crystal & space group & system & method & remark & result \\
\hline
RbMgAgTe2 & - & film, in (100) orientation,, ~9 Å thick, outermost Te replaced by S & DFT-HSE06 & - & theoretical band gap 1.98 eV \\
Rb2K2BeAs2 & - & film, in (11-20) orientation,, about 8 Å thick, orientation given in the ordered crystal's axes, with magnesium in place of the outermost beryllium & DFT-PBEsol & - & electron affinity 2.64 eV \\
Rh4Zn2SnSi & P4/mmm & neutral Rh monovacancy (V_Rh), 32 atoms per supercell & DFT-PBEsol & - & density of states within about 0.4 eV of the Fermi level 0.335 states/eV per atom \\
Y2HfGa2 & - & film, in (100) orientation,, film thickness ~14 Å, plane indexed on the ordered lattice & DFT-PBEsol & - & density of states within about 0.2 eV of the Fermi level 1.104 states/eV per atom \\
NbNi4P2 & P42/mnm & (001) surface, thickness t = 8.8 Å & SOGGA & - & work function 4.71 eV \\
CoSn2 & I4/mcm & Rh atom occupying a Co lattice site (Rh_Co), site fraction 1/8 & DFT-r2SCAN & - & substitution energy -1.36 eV \\
cubic Ti2C & - & - & AM05 & - & density of states within about 0.4 eV of the Fermi level 0.521 states/eV per atom \\
H6Cu3ZnO6Cl2 & P-3m1 & - & GW (G0W0 from r²SCAN) & - & theoretical widest gap near the Fermi level 3.705 eV; theoretical gap between filled and empty levels 3.705 eV \\
Zr2IBr5 & Amm2 & neutral Br vacancy (site 2 of 3), 32-atom cell & rVV10 & - & density of states within about 0.4 eV of the Fermi level 0.711 states/eV per atom \\
MnCoZn2 & I4/mmm & (100) surface, 7.3 Å film & SevenNet-l3i5 (machine-learned potential) & - & surface energy 1.46 J/m² \\
AgCu5P & P4/mmm & O atom occupying a P lattice site (O_P), site fraction 1/4 & DFT-r2SCAN & - & density of states within about 0.4 eV of the Fermi level 0.330 states/eV per atom \\
GaFe3N4 & P-43m & - & MACE-MPA-0 (machine-learned potential) & - & formation energy 0.01 eV per atom \\
FeRu5Sn6 & C2/m & - & DFT-r2SCAN & doubtful: it includes the strain energy of another functional's geometry & formation energy -0.05 eV per atom \\
Mg4Co & C2/c & (001) surface, thickness t = 15.6 Å & rMS-RPBEl & - & magnetic moment 0.20 μB per atom \\
CuPtSb & F-43m & - & r²SCAN+SOC & - & density of states within about 0.4 eV of the Fermi level 0.465 states/eV per atom \\
MgPt2Al & P4/mmm & - & DFT-r2SCAN & - & volume 15.0 Å³ per atom \\
WSi & P4/nmm & Bi atom occupying a Si lattice site (Bi_Si), site fraction 1/16 & DFT (LDA) & - & density of states within about 0.4 eV of the Fermi level 0.302 states/eV per atom \\
YCoRuGe2 & I-4m2 & As atom occupying a Ge lattice site (As_Ge), 10% As-doped & DFT-HSE06 & - & density of states within about 0.4 eV of the Fermi level 0.294 states/eV per atom \\
La2Rh3Ge & P63/mmc & Sb atom occupying a Ge lattice site (Sb_Ge), site fraction 1/6 & DFT-r2SCAN & - & lattice constant a 5.689 Å; lattice constant c 8.235 Å; mean distance from the doped site to its 6 nearest neighbours 2.737 Å; change in volume per atom 1.155 % \\
K3Zn2F7 & I4/mmm & Sr atom occupying a K lattice site (Sr_K) (12-fold site), site fraction 1/6 & DFT-r2SCAN & - & lattice constant a 4.112 Å; lattice constant c 21.25 Å; mean distance from the doped site to its 12 nearest neighbours 2.798 Å; change in volume per atom 3.626 % \\
KOsOBr4 & C2/m & - & DFT (LDA) & doubtful: it includes the strain energy of another functional's geometry & formation energy -1.11 eV per atom \\
Sc4AsTe3 & I4/mmm & P substituting for Te (site 1 of 2), 1 in 12 & DFT-r2SCAN & - & lattice constant a 5.743 Å; lattice constant c 11.58 Å; mean distance from the doped site to its 6 nearest neighbours 2.718 Å; change in volume per atom -2.134 % \\
HfTi3Bi2P2 & P3m1 & - & DFT-PBEsol & - & volume 18.9 Å³ per atom \\
Pd7CuAs2 & I4/mmm & (100) surface, thickness t = 4.0 Å & DFT-HSE06 & - & theoretical band gap 0.00 eV \\
LuAgSn & P63mc & (10-10) surface, 8.0 Å film & SOGGA & - & density of states within about 0.2 eV of the Fermi level 0.606 states/eV per atom \\
Sr2Pd3AuGa4 & P-4m2 & In atom occupying a Ga lattice site (In_Ga) (site 1 of 3), site fraction 1/16 & DFT-r2SCAN & - & density of states within about 0.4 eV of the Fermi level 0.472 states/eV per atom \\
Hf3Zr2C3N2 & Cm & H substituting for C (site 1 of 3), 1 in 9 & DFT-r2SCAN & - & lattice constant a 5.655 Å; lattice constant b 3.264 Å; lattice constant c 13.49 Å; mean distance from the doped site to its 6 nearest neighbours 2.404 Å; change in volume per atom -0.248 % \\
delta′-Ti2N & - & Se atom occupying a N lattice site (Se_N), site fraction 1/10 & DFT-r2SCAN & - & density of states within about 0.4 eV of the Fermi level 0.513 states/eV per atom \\
In4Ga4Se7Te & P1 & neutral Ga vacancy (site 2 of 4), 32-atom cell & HSE06+D3(BJ) & - & theoretical widest gap near the Fermi level 0.876 eV; theoretical gap between filled and empty levels 0.038 eV; net spin moment of the cell 1 μB; largest spin moment on one atom 0.130 μB \\
Y6GaSb2 & P31m & neutral Ga on the Sb site (Ga_Sb), 27-atom simulation cell, with respect to the elemental phases & SevenNet-0 (machine-learned potential) & - & formation energy 1.19 eV \\
TiIrZn2 & F-43m & (110) surface, thickness t = 10.8 Å & HISS+SOC & doubtful: the cell's symmetry or starting geometry may have kept it from a lower structure & work function 4.53 eV \\
Be2H3BO5 & P1 & isolated sheet, 1L & rVV10 & - & formation energy -1.92 eV per atom \\